Calculated properties

DFT (r2SCAN) gives the calcium aluminum carbide CaAl2C2 (P-3m1, #164) a static relative permittivity of 17.6.
DFT (r2SCAN) gives the zirconium copper germanide Zr2CuGe4 (Cmcm, #63) a vibrational Helmholtz energy A_vib at 50 K of 31 meV/atom, a vibrational Helmholtz energy A_vib at 100 K of 28 meV/atom, a vibrational Helmholtz energy A_vib at 200 K of 11 meV/atom, a vibrational Helmholtz energy A_vib at 298 K of -18 meV/atom, a vibrational Helmholtz energy A_vib at 600 K of -147 meV/atom and a vibrational Helmholtz energy A_vib at 1000 K of -379 meV/atom.